DFT results

compound; system; method; remark; mean adsorption energy per F atom (F taken from gaseous HF minus ½ H2, negative if exothermic) [eV]
layer of atomic F on the Rh(111) surface; 10.6 F atoms/nm²; rev-vdW-DF2; this method missed its lab check on pure metals; 0.27
layer of atomic F on the Ni/Si-terminated NiSi(111) surface; axes b < a < c, 10.4 F atoms/nm²; BEEF-vdW on rescaled rev-vdW-DF2 geometries; "the same calculation in rev-vdW-DF2 missed its lab check on pure metals; metastable, as a structure with a displaced host atom lies lower"; -1.18
a layer of atomic F on the Si-terminated C54-TiSi2(111) surface; axes a < b < c, 10.3 F atoms/nm²; RPBE on rescaled rev-vdW-DF2 geometries; "the same calculation in rev-vdW-DF2 missed its lab check on pure metals; the clean surface is partly reconstructed; the layer reconstructs the surface, and other reconstructions may be lower"; -1.06
a layer of atomic F on the Si-terminated tetragonal MoSi2(112) surface; 4.8 F atoms/nm²; rev-vdW-DF2; this method missed its lab check on pure metals; -1.60